[SevenNet-0 (machine-learned potential)] α-tungsten monoboride, (110) slab, 5.5-Å-thick slab: surface energy per unit area = 2.35 J/m2
[PBEsol] ordered Mg0.5Zn0.5O (R-3m, No. 166), (10-10) slab, 4.3-Å-thick slab: electron affinity = 3.21 eV
[PBEsol] NiSi4Ti (R-3m, No. 166), (11-20) slab, 3.6-Å-thick slab: work function φ = 4.35 eV
[SevenNet-0 (machine-learned potential)] Al3CuIrNi (P4mm, No. 99) (remark: doubtful: it relaxed to a cell whose proportions differ from the given one's by over 8%): heat of formation = -0.63 eV per atom